elementary step CCCC(CF)O* → CCCC(C)O* + F* on the Al/Cu-terminated θ-CuAl2(101) surface
functional: RPBE//rev-vdW-DF2
remark: the surface itself rearranges; the barrier may be far too high, as the top wasn't joined to the reactant; no saddle, as the path falls straight to the products
barrier along the proposed path, relative to the adsorbed reactant: 0.67 eV

Al(CH3CH(CH2)CH3)2F* → Al(CH3CH(CH2)CH3)F* + CH3CH(CH2)CH3* on the Al-terminated NiAl(100) surface
functional: r2SCAN+rVV10//rev-vdW-DF2
remark: the same calculation in rev-vdW-DF2 missed its lab check; the barrier may be far too high, as the top wasn't joined to the reactant; no saddle, as the path falls straight to the products
barrier along the proposed path, relative to the adsorbed reactant: 0.22 eV
top of the proposed energy profile, with the gas-phase reactant as the zero of energy: -2.44 eV

reaction Ru(Me-amd)2(CO)2* → Ru(Me-amd)2(CO)* + CO* on Ru(10-15) precovered with 5.9 Si per nm², 1.69 nm² cell, Me-amd: N,N'-dimethylacetamidinate
functional: r2SCAN+rVV10//rev-vdW-DF2
remark: the same calculation in rev-vdW-DF2 missed its lab check on clean surfaces' barriers; an adsorbed state may be short-lived; no saddle, as the path falls straight to the products
barrier along the proposed path, relative to the adsorbed reactant: 0.03 eV

the reaction Ti(CH3)2Cp2* → Ti(CH3)Cp2* + CH3* on Si-terminated C54-TiSi2(111) precovered with 2.8 (Cp) per nm², 1.82 nm² cell
functional: optB88-vdW//rev-vdW-DF2
remark: the same calculation in rev-vdW-DF2 missed its lab check on clean surfaces' barriers; no saddle, and the path may rise further
barrier along the proposed path, relative to the adsorbed reactant: 0.21 eV